ReMn6Ir6 [I4mm, no. 107] was studied in DFT (r2SCAN), where its magnetic moment equals 0.00 μB per atom. Within DFT (PBE), TlCrCl3 [C2/c, no. 15] is found to have a largest atomic moment of 3.28 μB, a magnetisation of 0.00 T and a lead of parallel spins over the best other order of -51 meV per magnetic atom. Within r2SCANh, Ca3MoO6 [R-3] is found to have a calculated least direct gap of 3.84 eV and a density of 3.78 g/cm³. Sr2ZrSnO6 [P21/c, no. 14] was studied in hybrid DFT (HSE06), where its calculated band gap equals 5.93 eV. CrTiO3 [R3c, no. 161] was studied in hybrid DFT (HSE06), where its calculated least direct gap equals 2.00 eV and its density equals 4.88 g/cm³. Li2RhIn2 [R-3m, no. 166] was studied in DFT (r2SCAN), where its formation energy equals -0.46 eV per atom. Na8P2Se [Immm] was studied in DFT (r2SCAN), where its formation energy equals -0.65 eV per atom. Within DFT (r2SCAN), Sr2PI [R-3m] is found to have an electronic permittivity by r2SCAN of 5.15.